DFT results

[GGA-PBEsol] α-cristobalite SiO2(101) with a single-silanol density of 4.9 nm⁻², band of the O-H stretch of hydrogen-bonded OH bonded to Si (the 3rd highest in wavenumber of 3 such; one mode per cell) at the reacting site after the step O-H* + Si(nPr)(OMe)3 → O-Si(OMe)3* + C3H8, cell area 1.6 nm² (remark: the product may have lower forms): mean length of the bonds involved in the stretch = 1.003 Å